Computed values

Within TASK, near-interfacial V_O defect containing 2 added H atoms, a-Al2O3 on a-SiO2 (d_int = 5.2 Å (in a-Al2O3, from interface #1)) (remark: one site in one model; one charge is only metastable; the glass itself may hold the carrier; the passivant doesn't stay bonded at the defect; includes a wider rearrangement of the stack; an unsure charge correction; the same calculation in HSE06 missed its lab check) is found to have a thermodynamic transition level ε(+3/+2) relative to the valence band maximum of amorphous Al2O3 of -0.12 eV.